DFT results

We ran r2SCAN on a complex of P substituting for N and Mn substituting for Ga (P(N)–Mn(Ga)) in GaN (ground-state configuration in each charge state) (remark: not checked against measurements) and found that its charge-state +2 relaxation volume, Fermi level pinned to the valence band edge is 12.9 Å3, its V_rel (q = +2, E_F = CBM) is 24.3 Å3, its dE_f/dε_∥ ((001) biaxial strain, tension positive, charge state +2, E_F = E_VBM) is -315 meV/% and its dE_f/dε (uniaxial stress ∥ [100], tensile ε > 0, q = +2, E_F = E_VBM) is -106 meV/%.
We ran r2SCAN on a P interstitial defect (Pᵢ) in cubic Sc₂O₃ (Ia3̄) (at the global minimum of its migration energy profile) (remark: a rival form or path lies close; not checked against measurements) and found that its charge-state -1 relaxation volume, Fermi level pinned to the valence band edge is 17.8 Å3 and its V_rel (q = -1, E_F = CBM) is 16.5 Å3.
We ran HSE06 on Cr substituting for Zn (Cr(Zn)) in zinc-blende ZnS (ground-state configuration in each charge state) (remark: not checked against measurements) and found that its V_rel (q = 0) is 3.9 Å3, its minimum dE_f/dε over defect orientations for biaxial tensile strain in the (001) plane, charge state 0 is -59 meV/%, its maximum dE_f/dε over defect orientations for biaxial tensile strain in the (001) plane, charge state 0 is 7 meV/%, its lowest slope of formation energy vs. tensile strain among defect orientations, uniaxial stress along [110], charge 0 is -30 meV/% and its strain derivative of the defect formation energy for uniaxial stress along [110] (tensile strain positive), charge state 0, maximum over defect orientations is 3 meV/%.
When a complex of an Al monovacancy and N substituting for O (V(Al)–N(O)) in rhombohedral perovskite LaAlO₃ (ground-state configuration in each charge state) is calculated with DD-r2SCAN (remark: rough, as the host's stress is far from linear; not checked against measurements), the charge-state +2 relaxation volume, Fermi level pinned to the valence band edge is 7.1 Å3, the V_rel (q = +2, E_F = CBM) is 4.5 Å3, the dE_f/dε_∥ ((001) biaxial strain, tension positive, charge state +2, E_F = E_VBM) is -164 meV/%, the strain sensitivity of the defect formation energy under [100] uniaxial tensile stress, signed minimum over orientations (q = +2, Fermi level at VBM) is -126 meV/% and the strain coefficient of the formation energy (tension positive) for uniaxial loading along [100] with free lateral relaxation, most positive over orientations, charge +2, Fermi level at E_V is 12 meV/%.
When a complex of an O monovacancy and Sc substituting for Mg (V(O)–Sc(Mg)) in MgO (ground-state configuration in each charge state) is calculated with HSE06 (remark: not checked against measurements), the V_rel (q = 0) is 7.7 Å3.
We ran HSE06 on C on O's site next to La on Hf's site in monoclinic HfO2 (P21/c) (in its lowest form at each charge) (remark: not checked against measurements) and found that its V_rel (q = 0) is 18.8 Å3.
We ran DD-r2SCAN on a complex of B substituting for Si and Al substituting for Si (B(Si)–Al(Si)) in beta-Si₃N₄ (ground-state configuration in each charge state) (remark: the pair may not be bound; not checked against measurements) and found that its charge-state -2 relaxation volume, Fermi level pinned to the valence band edge is -1.8 Å3, its V_rel (q = -2, E_F = CBM) is -6.3 Å3, its dE_f/dε_∥ ((001) biaxial strain, tension positive, charge state -2, E_F = E_VBM) is 75 meV/%, its strain sensitivity of the defect formation energy under [100] uniaxial tensile stress, signed minimum over orientations (q = -2, Fermi level at VBM) is -1 meV/% and its strain coefficient of the formation energy (tension positive) for uniaxial loading along [100] with free lateral relaxation, most positive over orientations, charge -2, Fermi level at E_V is 40 meV/%.
When a complex of vanadium substituting for Si and B substituting for Si in 4H-SiC (ground-state configuration in each charge state) is calculated with DD-r2SCAN (remark: not checked against measurements), the charge-state -1 relaxation volume, Fermi level pinned to the valence band edge is -2.4 Å3, the V_rel (q = -1, E_F = CBM) is -2.9 Å3, the dE_f/dε_∥ ((001) biaxial strain, tension positive, charge state -1, E_F = E_VBM) is 70 meV/%, the strain sensitivity of the defect formation energy under [100] uniaxial tensile stress, signed minimum over orientations (q = -1, Fermi level at VBM) is 19 meV/% and the strain coefficient of the formation energy (tension positive) for uniaxial loading along [100] with free lateral relaxation, most positive over orientations, charge -1, Fermi level at E_V is 41 meV/%.